Simulation summary

LDA gives rhombohedral Ti₄Ru₃ intermetallic (#148) (remark: doubtful: it includes the strain energy of another functional's geometry) a heat of formation of -0.65 eV atom⁻¹. r²SCAN predicts that YSc2N3 (P4/nmm) has a heat of formation of -2.10 eV atom⁻¹. PBEsol predicts that monoclinic calcium vanadium oxide CaV₃O₈ (#12) has a heat of formation of -2.57 eV atom⁻¹. PBEsol gives trigonal lithium magnesium nickel hydride Li₂MgNi₃H₉ (#164) a heat of formation of -0.32 eV atom⁻¹. LDA predicts that Sn3Bi6SbAs2 (C2/m) (remark: doubtful: it includes the strain energy of another functional's geometry) has a heat of formation of 0.06 eV atom⁻¹. PBEsol predicts that orthorhombic Cu₂SnSeTe₂ (#36) has a heat of formation of -0.13 eV atom⁻¹. PET-OMat-S (machine-learned potential) predicts that Ir2B3 (P63/mmc) has a heat of formation of -0.12 eV atom⁻¹. PBEsol gives monoclinic ordered Ru₂PdNiSi₂.₅Ge₁.₅ (#8) a heat of formation of -0.52 eV atom⁻¹. PBEsol predicts that trigonal rubidium lithium rhodium fluoride RbLiRhF₆ (#149) has a heat of formation of -2.20 eV atom⁻¹. r²SCAN gives monoclinic vanadium tin tantalum selenide VSn₂TaSe₈ (#10) (remark: doubtful: it includes the strain energy of another functional's geometry) a heat of formation of -0.60 eV atom⁻¹. rev-vdW-DF2 gives tetragonal La₃LuO₄Bi₄S₈ (#107) a heat of formation of -1.90 eV atom⁻¹. N12 gives Sr6AsP3 (Cm) (remark: doubtful: it includes the strain energy of another functional's geometry) a heat of formation of -0.82 eV atom⁻¹. r²SCAN predicts that Ag4Cu3 (C2/m) has a heat of formation of 0.08 eV atom⁻¹. LDA gives orthorhombic lithium uranium iron phosphide LiUFe₄P₄ (#65) (remark: doubtful: it includes the strain energy of another functional's geometry) a heat of formation of -0.86 eV atom⁻¹. N12 gives HfZr2MoC4 (R3m) (remark: doubtful: it includes the strain energy of another functional's geometry) a heat of formation of -0.65 eV atom⁻¹. HSE06 gives monoclinic CaAuInGa intermetallic (#12) (remark: doubtful: it includes the strain energy of another functional's geometry) a heat of formation of -0.58 eV atom⁻¹. HSE06 gives rhombohedral Pd₆Ga₈Al intermetallic (#148) (remark: doubtful: it includes the strain energy of another functional's geometry) a heat of formation of -0.71 eV atom⁻¹. r²SCAN predicts that BaScAuTe3 (Cmcm) (remark: doubtful: it includes the strain energy of another functional's geometry) has a heat of formation of -1.30 eV atom⁻¹. r²SCAN+D3(BJ)-ATM gives triclinic ordered Mg₀.₅Zn₁.₅GaPN₄ (#1) a heat of formation of -0.72 eV atom⁻¹. LDA gives NbWV2S5Te3 (Pm) (remark: doubtful) a heat of formation of -0.79 eV atom⁻¹. PBEsol predicts that cubic cadmium nickel oxide CdNi₃O₄ (#223) has a heat of formation of -0.90 eV atom⁻¹. r²SCAN gives monoclinic Zr₂CdAu intermetallic (#11) a heat of formation of -0.34 eV atom⁻¹. rev-vdW-DF2 gives hexagonal Pt₅Al intermetallic (#189) (remark: doubtful: it includes the strain energy of another functional's geometry) a heat of formation of -0.38 eV atom⁻¹. HSE06 gives LaScO3 (R-3c) a heat of formation of -3.71 eV atom⁻¹.